## cubic Rb2S(110) deposited on hexagonal Sr3GaN3(10-11)
r2SCAN+rVV10 results
work of separation: 0.72 J/m^2
shortest nearest-neighbour distance across the interface: 2.77 angstrom
interface dipole: 0.11 eV